{"compound": "Mo2Ru3Ni", "space_group": "P-6m2", "method": "SevenNet-l3i5 (machine-learned potential)", "lowest optical-branch frequency at the BZ center (negative for an imaginary mode) [cm⁻¹]": 40.48}
{"compound": "Ba₂FN", "space_group": "R3̄m", "system": "biaxially strained by +2.4% in the (0001) plane", "method": "vdW-DF2", "volume per atom [A^3/atom]": 25}